| Compound | Case | Method | Remark | ΔE_bulk of the parent phase relative to the m-phase (P21/c) [meV per cation] |
|---|---|---|---|---|
| vacuum-separated Hf0.5Zr0.5O2 (001) slab containing 6 cation planes and constructed from the tetragonal structure (space group P42/nmc) | indices based on a 3.6 × 3.6 × 5.2 Å unit cell, layered Hf/Zr ordering, 2 adsorbed H2O per face, 26 Å² surface cell | r2SCAN+rVV10 | not checked against measurements | 94.5 |
| vacuum-separated ZrO2 (100) slab containing 8 cation planes and constructed from the tetragonal structure (space group P42/nmc) | top and bottom surfaces each with 3 HF added per 37 Å², Miller indices of the 3.6 × 3.6 × 5.2 Å cell | LDA on r2SCAN+rVV10 geometries | not checked against measurements | 54.7 |
| antipolar o-HfO2 (201) film (Pbca, freestanding, 5 cation layers thick) | 10.0 x 5.2 x 5.0 Å reference cell for hkl, uncovered surfaces | LDA on r2SCAN+rVV10 geometries | not checked against measurements | 28.9 |